We ran GGA-PBEsol on Ni5Si (P-62m) (+2.25% uniaxial strain along [11-20], other dimensions held) and found that its DOS within ~0.2 eV of EF is 1.291 states/eV per atom, its strain energy per atom is 5.357 meV atom⁻¹ and its longitudinal stress in uniaxial tension (+) or compression (−) is 7.302 GPa.

When PtSSe (P3m1, No. 156) (under an applied pressure of 3 GPa) is calculated with rev-vdW-DF2, the mean atomic volume is 18.2 Å3/atom.